| crystal | symmetry | case | method | remark | conduction-band effective mass [m_0] |
|---|---|---|---|---|---|
| Ca2C3 | Pnnm | - | PBEsol | - | 0.70 |
| Li2V2Se3S | P3m1 | - | r2SCAN | doubtful: the gap is so narrow that the bands may be inverted | 0.93 |
| C5N4 | R3c | sheared by +2.25% between the [1-100] and [11-20] axes | SCAN+rVV10 | doubtful: the result may owe much to the strain of another method's geometry | 2.63 |
| ZrTiPd2Si2 | R3m | (11-20) biaxial strain, ε = +0.8% | r2SCAN+rVV10 | doubtful | 0.98 |